We ran r²SCAN-L on Fe incorporated on the Mn sublattice (next to 1 Ag, 5 Mn and 8 Pd) in AgPd5Mn4 (P4/mmm) (x_Fe = 12.5%) (remark: not the ground state) and found that its near-Fermi-level density of states (DOS, window half-width ≈ 0.4 eV) is 0.450 states/eV per atom, its spin polarization near EF is -43.61 %, its total magnetization of the cell is 35.04 Bohr magnetons and its largest local magnetic moment (spin contribution) is 4.080 Bohr magnetons. When a (100)-oriented surface of Al2In3P2As3 (Imm2) (film thickness 4.1 Å) is calculated with HSE06, the ⟨dNN⟩ is 2.444 angstrom, the film thickness t from the outermost nuclear positions is 2.968 angstrom and the minimum distance between any two atoms is 2.285 angstrom. We ran HSE06 on YScPd4Sn2 (R-3m) and found that its calculated electronic band gap is 0.00 eV. When a neutral vacant S site (site 1 of 5) in Cd3Pb3S5Se (P1) (24-atom cell, chemical potentials of the pure elements) is calculated with LDA (remark: doubtful: it includes the strain energy of another functional's geometry), the defect formation enthalpy ΔHf is 2.65 eV. When Cu3BiS4 (P-43m) is calculated with SCAN, the calculated electronic band gap is 0.00 eV. When a neutral Nb vacancy in Y3NbO7 (C2221) (44-atom cell) is calculated with r²SCAN+D3(BJ)-ATM, the total magnetization of the cell is 5 Bohr magnetons and the largest local magnetic moment (spin contribution) is 0.944 Bohr magnetons. We ran HISS on a (010)-oriented surface of PbAg2Br4 (C2/m) (film thickness 11.2 Å) and found that its calculated electronic band gap is 3.22 eV. When PbCsIBr2 (Pmn21) is calculated with r2SCAN, the enthalpy of formation is -1.52 eV atom⁻¹.